First-principles data

| compound | symmetry | system | method | remark | result |
|---|---|---|---|---|---|
| OH-terminated α-cristobalite SiO2(101) with 4.9 single Si-OH groups per nm² | - | band of the symmetric C-H stretch of CH3 bonded to O (2 modes per cell) at the reacting site after the step O-Hf(OMe)3* + H2O → O-Hf(OH)(OMe)2* + MeOH (earlier: Hf(OMe)4 monomer binds at O-H and loses OMe as MeOH), 1.6 nm² per periodic cell | PBEsol | such values missed their lab check in r2SCAN+rVV10; the product may have lower forms | intensity-weighted ⟨ν̃_harm⟩ 2913 cm^-1 |
| bixbyite In2O3 | - | indium–oxygen divacancy, In site in a shell of 6 O, mean radius 2.19 Å, charge states +2 and +1 with net moments of 1 μB and 0 μB respectively | r2SCAN | one charge is never the lowest (negative U) | mass-weighted atomic displacement between the relaxed +2 and +1 charge states 3.33 amu^½ Å; maximum atomic displacement between charge states +2 and +1 0.13 angstrom |
| amorphous ternary oxide containing indium and gallium in a mole ratio of 3 to 1 | - | O atom (neighbours Ga at 1.86 Å (which has 5 O), Ga at 1.87 Å (5 O), In at 2.18 Å (5 O); 3.97 Å from the defect) at interstitial H (charge -1; as H on metal; nearest metals In at 1.8 Å, In at 1.9 Å, Ga at 2.8 Å, In at 3.1 Å and In at 3.4 Å) | r2SCAN | such values missed their lab check; a learned potential made the glass; usually not the lowest form at this charge | nuclear quadrupole coupling constant C_Q of ¹⁷O 5.49 MHz; asymmetry η_Q of the quadrupole coupling tensor 0.33 |
| a free-standing (100) film of 6 cation layers cut from polar orthorhombic (Pca21) HfO2 | - | polar axis c, 1×2 cell, bare, doped with 1 Mg for Hf and 1 O vacancy per 51 Å² cell, dopants in the second cation layer | r2SCAN on r2SCAN+rVV10 geometries | the same calculation in r2SCAN+rVV10 missed its lab check; the doped film is only metastable with the dopants in the middle; includes a rearrangement of a face with the dopants in the middle | dopant segregation energy referenced to the mid-film site, negative when segregation is favored -0.621 eV per Mg |
| I/Ru(10-10) with 4.4 I atoms nm⁻² adsorbed on the originally clean surface | - | removal of one surface atom as RuI3(g), 0.92 nm² slab cell | r2SCAN+rVV10 | not checked against measurements; an upper bound; r2SCAN+rVV10's magnetism here may be an artefact | energy required for removal at the least strongly held site found, any ligands being taken from the surface 10.85 eV |
| zircon (ZrSiO4) | - | P on the Si site, charge -2, spin 1/2, about C1 symmetry, nucleus: O with 1 P at 1.83 Å and 2 Zr at 2.04 to 2.09 Å, 1.83 Å from the atom with the most spin | DD-PBE0 on HSE06 geometries | this charge is never the stable one | isotropic hyperfine interaction with the oxygen-17 nucleus -124 MHz; axial component of the ¹⁷O hyperfine tensor, (A∥ − A_iso)/2 -17.4 MHz; ∫(ρ↑ − ρ↓) dV over the atom's Voronoi cell 0.121 electrons |
| the reactant complex of the gas-phase oxidative addition Ir(EtCp)(CO) + CH3CH2I → Ir(C2H5)(EtCp)I(CO) | - | triplet | ωB97X-D3(BJ) | - | interatomic distance R(C-I) for the bond cleaved during the reaction 2.13 angstrom; C-I Mayer bond order (bond broken by the reaction) 1.02; distance between the Ir and C atoms that become bonded in the reaction 3.65 angstrom; Mayer bond index of the Ir-C bond that the reaction creates 0.00; distance between the Ir and I atoms that become bonded in the reaction 3.04 angstrom; Mayer bond index of the Ir-I bond that the reaction creates 0.25 |
| clean NiSi(010) (Pnma setting, b the shortest axis) | - | C atom (bonded to 3 H and B) of intact adsorbed BMe3, adsorbed at a surface density of 0.89 × 10¹⁴ per cm² | r2SCAN on r2SCAN+rVV10 geometries | the thin slab distorts; the surface is metastable, as it has a lower form | Bader charge on C in the ground state -0.65 e; Bader charge on C in the core-hole state, including the charge of the hole -1.38 e; ΔN_Bader of the adsorbate (core-hole state minus ground state, overestimates charge transfer) 0.51 |
| cubic BN | - | defect pair of Mg on the B site and a vacancy on the B sublattice, charge -1, spin 1/2, about C1 symmetry, nucleus: N with 3 B at 1.48 to 1.51 Å, 2.8 Å from the atom with the most spin | DD-PBE0 on HSE06 geometries | the ground state is unsure | ¹⁴N Fermi contact hyperfine constant 23.1 MHz; axial part b of the ¹⁴N hyperfine interaction (A∥ = a_iso + 2b) 10.5 MHz; ¹⁴N nuclear quadrupole coupling constant -1.59 MHz; ∫(ρ↑ − ρ↓) dV over the atom's Voronoi cell 0.190 electrons |
| amorphous In-Ga-Zn oxide (In:Ga:Zn = 3:1:1) | - | O atom (bonded to 2 In, 1 Ga and 1 Zn; 2.88 Å from the defect) at an O vacancy (charge +2; the missing O was bonded to 3 In and 1 Zn; nearest metals Zn at 2.1 Å, In at 2.3 Å, In at 2.4 Å, In at 2.6 Å and Ga at 3.8 Å) | r2SCAN | not checked against measurements; a learned potential made the glass; without the cell's charged background, about 0.2 eV higher per unit of positive charge; with the core hole its sign may differ | O 1s BE shift (initial state only) vs. mean O BE of the defect-free film 0.35 eV; O 1s BE shift (initial state only, same atom, defective minus pristine) 0.25 eV |
| In-Ga-Zn oxide (amorphous, 3:2:1 metal atomic ratio) | - | O atom (neighbours Ga at 1.88 Å (which has 6 O), Ga at 1.92 Å (5 O), Zn at 1.94 Å (4 O), Zn at 2.37 Å (5 O)), non-defective cell, melt-quench realization 6 | HSE06 ΔSCF on r2SCAN geometries | not checked against measurements; a learned potential made the glass | O 1s core-level shift (CLS) from the mean O binding energy in the pristine film 0.05 eV |
| anatase TiO2 co-doped with 1 Mg and 1 W on Ti sites per 16 formula units | - | lowest-energy config. found, stress = 0, s.g. Pmm2 | r2SCAN+rVV10 | not checked against measurements | mean titanium–ligand distance 1.943 angstrom; effective co-ordination number of titanium 5.9; mean magnesium–ligand distance 2.028 angstrom; effective co-ordination number of magnesium 5.9; mean tungsten–ligand distance 1.905 angstrom; effective co-ordination number of tungsten 5.9 |
| amorphous ternary oxide containing indium and zinc in a mole ratio of 5 to 1 | - | O atom (bonded to 2 In and 1 Zn; to 3 In and 1 Zn without the defect; 3.52 Å from the defect) at interstitial H (charge +1; as a hydroxyl; nearest metals Zn at 2.4 Å, In at 2.6 Å, In at 2.7 Å, In at 3.0 Å and In at 3.1 Å) | LAK on r2SCAN geometries | such values missed their lab check; a learned potential made the glass | nuclear quadrupole coupling constant C_Q of ¹⁷O 3.57 MHz |
| second transition state in the aqueous cleavage of the Si-O bond of Si(CH3)2(OH)-OSiH3 (a cluster model of a low-k organosilicate) by F⁻ with NH4⁺ | - | 3 further explicit waters, etchant at 1 mol/L, its parts already together, associative path; at this point: Si-O breaks | ωB97M-V/SMD//B3LYP-D4 | - | Si–O(leaving group) Wiberg bond index 0.23; intrinsic atomic orbital (IAO) charge on the Si center 1.72 e; IAO charge on the leaving O -1.03 e |
| OsAl | Pm-3m | He in an interstitial position, lowest-energy site, He coordinated by 2 Os and 4 Al | r2SCAN | - | nearest He–Os separation 1.94 angstrom; nearest He–Al separation 2.26 angstrom; d(He–nearest ideal Os site) 1.50 angstrom |
| rock-salt TaC | Fm-3m | N migration by the interstitial mechanism, path: the lowest for long-range travel | RPBE | not checked against measurements | minimum eigenvalue of ΔP_ij = P_ij(saddle) − ⟨P_ij(ground state)⟩, averaged over orientations, P being the elastic dipole tensor (positive for expansion) -5.8 eV; middle principal value of the elastic dipole difference between the transition state and the orientational average of the ground state, positive for expansion -0.4 eV; ΔP_max, largest principal elastic dipole of the transition state after subtracting the orientation-averaged ground-state dipole (positive for dilatation of the crystal) -0.4 eV |